Computed values

film of α-Al(100) on cubic RbF(100)
functional: r²SCAN+rVV10
smallest cross-interface atomic separation: 3.34 Å
potential step due to the interface dipole: 1.20 eV

film of cubic TiN(100) on orthorhombic BaZnF4(110), lattice match 2
functional: r²SCAN+rVV10
smallest cross-interface atomic separation: 1.97 Å
potential step due to the interface dipole: -0.245 eV

P6/mmm YbSi2(10-11) on P-3m1 MgI2(0001), fit 2
functional: r²SCAN+rVV10
smallest cross-interface atomic separation: 3.69 Å
potential step due to the interface dipole: 0.441 eV

film of body-centered tetragonal In(101) on zinc-blende ZnTe(110)
functional: r²SCAN+rVV10
smallest cross-interface atomic separation: 2.68 Å
potential step due to the interface dipole: -0.515 eV

film of cubic BaZrO3(110) on β-SiB3(010)
functional: r²SCAN+rVV10
smallest cross-interface atomic separation: 1.68 Å

film of cubic CoSi2(111) on cubic C(111), lattice match 2
functional: r²SCAN+rVV10
smallest cross-interface atomic separation: 1.93 Å

film of cubic TiC(100) on orthorhombic NiSi(111)
functional: r²SCAN+rVV10
smallest cross-interface atomic separation: 1.82 Å

Fm-3m Ir(111) on Fm-3m CdO(100), fit 2
functional: r²SCAN+rVV10
smallest cross-interface atomic separation: 2.24 Å
potential step due to the interface dipole: 1.57 eV